Simulation summary

Task: estimate the PET-OMat-S (machine-learned potential) result for tetragonal Cd₃SnTe₄ (space group No. 121).
Answer: volume 39.0 Å³/atom

Task: estimate the HSE12 result for In5As2Sb3 (space group R-3m).
Answer: calculated band gap 0.00 eV
Experimentally, InAs0.4Sb0.6 (alloy, F-43m) has an optical gap of 0.1 eV (298 K, approximate composition of gap minimum; may be raised by Moss-Burstein shift, optical absorption).

Task: estimate the PET-OMAD-S (machine-learned potential) result for tetragonal HgSn₄SeTe₄ (space group No. 107).
Answer: lowest optical phonon at the zone centre (negative if imaginary) -44.49 cm⁻¹

Q: What does OFR2 give for trigonal Cu₂Al₃ (space group No. 164)?
A: The volume is 14.4 Å³/atom.

Q: What does DFT-r2SCAN give for tetragonal NbNiCu₂ (space group No. 99) (keeping the MoNiCu₂ lattice)?
A: The lowest optical phonon at the zone centre (negative if imaginary) is 141.4 cm⁻¹.

Task: estimate the DFT-HSE06 result for hexagonal AuGa (space group No. 194) (keeping the AuSn lattice).
Answer: lowest optical phonon at the zone centre (negative if imaginary) -38.52 cm⁻¹

Task: estimate the DFT-PBEsol result for orthorhombic LaYPtCu (space group No. 38).
Answer: phonon-limited resistivity at 300 K 32.6 μΩ cm

Task: estimate the vdW-DF3-opt1 result for orthorhombic SiSeS (space group No. 24).
Answer: calculated band gap 2.51 eV